DFT results

Within DFT-PBEsol, the (100) surface of Sc3Al2N5 (C2/m) (4.4 Å film) is found to have a vacuum work function of 3.40 eV.
Within DFT (LDA), cadmium substituting for indium (CdIn) (site 4 of 8) in ordered InSe0.875S0.125 (Pm, no. 6) (Cd doping level: 12.5%) is found to have a calculated HOMO-LUMO energy gap ΔE_HL of 0.000 eV.
As measured, bulk LiC6 (P6/mmm) has a band gap of 0 eV (a metal, no gap). A (10-10) slab of LiC6 (P6/mmm, no. 191) (3.7 Å slab) was studied in DFT-PBE, where its calculated band gap equals 0.00 eV.
Within HSE03, the (100) surface of FeCoSi2 (P21) (4.4 Å film) is found to have a calculated band gap of 0.00 eV.
Within DFT-PBEsol, a (110) slab of CoFe (around 10 angstroms thick, outermost iron swapped out for titanium) is found to have a total magnetic moment per atom of 1.32 μB/atom.
ordered Sn0.25Si0.75C (Amm2, no. 38) was studied in MACE-MPA-0 (machine-learned potential), where its mean atomic volume equals 11.9 A^3/atom.
Within PET-OMAD-S (machine-learned potential), a (11-20) slab of ordered Cd0.5Hg0.5Te (R3m, no. 160) (9.4 Å slab) is found to have a surface energy of 0.20 J/m².
A (1 1 1) slab of cubic BaCl2 (Fm-3m, no. 225) (8.4 Å slab) was studied in DFT-PBEsol, where its surface energy equals 0.20 J/m².